We ran HSE06+D3(BJ) on SbN9 in R-3 (at 8 gigapascals) and found that its calculated band gap Eg is 2.9 eV.
We ran PBEsol+D3(BJ) on cubic GaN and found that its average high-frequency dielectric constant is 5.908, its long-wavelength index of refraction (isotropic average) is 2.431 and its Δn (ne − no) is 0.000. Experimentally, it has an electronic permittivity of 5.35 (zinc blende, single crystal, 300 K) and a refractive index of 2.5 (zincblende, at 413 nm).
We ran DFT-PBEsol on Ba3Bi2O5Se in P4/mmm (fixed Ba3In2O5Se cell) and found that its calculated band gap Eg is 0.0 eV.
When Ca2PdAgP2 in P-6m2 is calculated with MS1, the E_form is -0.9 eV/atom.
When Sc2InAlN4 in P2/m is calculated with PET-OMat-S (machine-learned potential), the modulus of rigidity (Hill average) is 113.4 GPa, the VRH Young's modulus is 284.7 GPa, the ν_VRH is 0.256, the longitudinal acoustic velocity (polycrystalline average) is 8.038 km/s, the transverse acoustic velocity vT in polycrystalline form is 4.606 km/s and the θD^el is 681.4 K.
We ran PET-MAD-S 1.6 (machine-learned potential) on Ag2SCl6 in C2/m and found that its E_form is -0.4 eV/atom.
We ran BEEF-vdW on PtZn2Si in P63/mmc (fixed PtZn2Al cell) and found that its density of states N(E) averaged over approximately EF ± 0.2 eV is 0.237 states/eV per atom.
When In2GaAlP4 in P-4m2 is calculated with DFT (LDA), the atomic volume is 22 A^3/atom.
We ran PET-OMat-S (machine-learned potential) on TaIrPtZn in I-4m2 and found that its lowest zone-center optical phonon frequency (negative if imaginary) is 114.8 cm⁻¹.
We ran SevenNet-0 (machine-learned potential) on NiCu2 in C2/m and found that its atomic volume is 11 A^3/atom.
When Ge5C3 in R3m is calculated with GFN1-xTB (tight binding), the bulk modulus K is 57 GPa.
When Pb6SSe5 in C2/m ((100) in-plane biaxial strain of +1%) is calculated with DFT-r2SCAN (remark: without LO-TO splitting), the highest-frequency Γ mode without LO–TO splitting is 164 cm⁻¹.
When Ni3Au3Pd2 in C222 is calculated with EAM (force field), the atomic volume is 14 A^3/atom.
When MgGaTlSe2Te2 in C2 is calculated with r2SCAN+rVV10, the calculated band gap Eg is 0.7 eV.
We ran DFT (LDA) on Ga2SeS in P3m1 (under uniaxial strain of +0.5% in the [1-100] direction) and found that its calculated band gap Eg is 1.0 eV.
When Mg4Se7O in R3 is calculated with DFT-PBEsol, the electron effective mass is 0.56 m_0.